Calculated properties

Hf3Fe3GaGe2 (P-62m), double counting: fixed, bands: pbesol, kelvin: 600 by PBEsol+DMFT at 600 K with a fixed double counting, paramagnetic -> DMFT gap in the paramagnetic phase 0.0 eV, effective mass enhancement from dynamical mean-field theory 2.60, electronic specific heat coefficient γ per formula unit from dynamical mean-field theory 31.9 mJ/(mol K²), maximum persistent local magnetic moment along one axis in the paramagnetic state (DMFT) 0.96 μB, largest single-axis instantaneous local moment from dynamical mean-field theory 1.99 μB
Mn3Se2S (P6_3/mmc) by r2SCAN+rVV10 -> mean atomic volume 19 A^3/atom
Sc2BiTe (Pbcm), (211) surface by r2SCAN -> work function φ 2.9 eV
MnFe3In2O9 (Cmcm) by r2SCAN+U+rVV10 -> net spin moment 0.1 μB/atom